Sc3Cu4Ge4 (space group Immm), (121) surface / r2SCAN (remark: on (121), nearest to Cu) / r2SCAN dissociative adsorption energy of NH3 (adjacent fragments) -1.25 eV
tetragonal lutetium copper silicide (LuCu2Si2) (space group I4/mmm), (103) surface plane / r2SCAN (remark: on (103), nearest to Cu and Si) / r2SCAN dissociative adsorption energy of NH3 (adjacent fragments) -0.69 eV
tetragonal lutetium manganese silicide (LuMn2Si2) (space group I4/mmm), (001) surface plane / r2SCAN (remark: on the Lu side of (001), nearest to Lu) / r2SCAN dissociative adsorption energy of NH3 (adjacent fragments) -1.66 eV